Computed values

[LAK on r²SCAN geometries] amorphous InGaZnO_x (In/Ga/Zn molar ratio 1/3/2), O atom (bonded to 1 In and 2 Ga; 1.89 Å from the defect) at interstitial H (charge -1; as a hydroxyl; nearest metals Zn at 2.6 Å, Ga at 2.6 Å, Ga at 2.7 Å, In at 3.3 Å and In at 3.3 Å) (remark: such values missed their lab check; a learned potential made the glass; metals trap two of the electrons, and in HSE06 such forms are almost never as stable as charge +1): ¹⁷O C_Q = 3.22 MHz
[r²SCAN+rVV10//PBE0-D3(BJ)] the gas-phase reaction Rh2Cl6 → 2 RhCl3 (remark: not checked against measurements; a ground state's spin is unsure): ΔH_298 of dissociation = 182.7 kJ mol⁻¹
[r²SCAN+rVV10//rev-vdW-DF2] adsorbed Al(C2H5)3 on the aluminum-terminated (100) surface of RuAl already bearing 4.7 C2H5 per square nanometer, surface cell area 1.07 nm² (remark: the same calculation in rev-vdW-DF2 missed its lab check on clean surfaces): ΔE_ads (negative for stable adsorption) = -0.74 eV
[r²SCAN+rVV10//rev-vdW-DF2] A15 Mo3Si: heat of formation = -0.34 eV atom⁻¹ [measured: formation enthalpy -0.293 eV/atom]
[rev-vdW-DF2] the reaction CH3NC(C)O* → CH3NCO* + C* on Ru(10-11) (remark: not checked against measurements): ΔrE for separately adsorbed species = -0.66 eV
[HSE06 on r²SCAN geometries] amorphous InGaZnO_x (In/Ga/Zn molar ratio 4/1/1), In atom (neighbours O at 2.04, 2.07, 2.13 and 2.15 Å; nearest metal Zn at 3.14 Å; 2.51 Å from the defect) at an O vacancy holding one H (charge 0; as H on metal; the missing O was bonded to 1 In and 2 Ga; nearest metals In at 1.9 Å, Zn at 2.0 Å, In at 2.4 Å, In at 2.5 Å and Ga at 3.4 Å) (remark: not checked against measurements; a learned potential made the glass; the structure isn't a minimum in HSE06; this method's Ga and In couplings were 30 to 70% too small in two measured radicals; the isotropic part lacks core polarization; this form is never the stable one in HSE06): ¹¹⁵In isotropic hyperfine coupling constant = -38.0 MHz, ¹¹⁵In HFCC (smallest-magnitude principal component) = -25.5 MHz, A_mid(¹¹⁵In) (hyperfine principal value of intermediate magnitude) = -43.0 MHz, principal hyperfine parameter Aii of ¹¹⁵In (largest in magnitude) = -45.6 MHz
[DFT (r2SCAN)] amorphous In-Zn oxide (In:Zn = 2:1), O atom (bonded to 3 In and 1 Zn at 2.09 to 2.14 Å), defect-free, quenched sample 2 (remark: such values missed their lab check; a learned potential made the glass): ¹⁷O C_Q = -2.57 MHz, ηQ = 0.50
[HSE06 on r²SCAN geometries] amorphous InGaZnO4 (a-InGaZnO4), Ga atom (bonded to 4 O; 2.72 Å from the defect) at interstitial H (charge -1; as H on metal; nearest metals Zn at 1.6 Å, Ga at 1.8 Å, Ga at 2.7 Å, In at 3.1 Å and Ga at 3.3 Å) (remark: such values missed their lab check; a learned potential made the glass; usually not the lowest form at this charge; the sign means little, as η is near 1): ⁷¹Ga NMR quadrupolar coupling parameter C_Q = -9.2 MHz
[DFT (r2SCAN)] Li_i in amorphous MgAl2O4, Fermi level in the centre of the gap (remark: not checked against measurements; a learned potential made the glass): q of the most stable charge state = 1 e
[r²SCAN+rVV10] unsupported (11-20) nanosheet of 6 cation layers taken from the wurtzite polymorph of ZnO (P6_3mc), without adsorbed species (remark: this method missed its lab check): Δd_1,2/d_bulk (cation layers counted from the surface, average of both surfaces) = -17.9 %, Δd_2,3/d_bulk (cation layers counted from the surface, average of both surfaces) = 5.4 %, Δd_3,4/d_bulk (cation layers counted from the surface, average of both surfaces) = -3.6 %
[ωB97X-D3(BJ)] gaseous WHF3⁻, doublet, anion of: trifluorohydridotungsten (remark: a ground state's spin is unsure): net atomic charge of tungsten in the Hirshfeld scheme = 0.08 e, net atomic charge of hydrogen in the Hirshfeld scheme = -0.22 e, least positive fluorine partial atomic charge (Hirshfeld) = -0.36 e, highest net charge on an individual fluorine atom from Hirshfeld population analysis = -0.25 e, Hirshfeld spin density on W = 0.92, Hirshfeld spin density on H = 0.02
[r²SCAN+rVV10] gaseous triisopropoxyborane (B(OiPr)3), B atom (bonded to 3 O), gas phase, single molecule: boron–oxygen bond length = 1.37 angstrom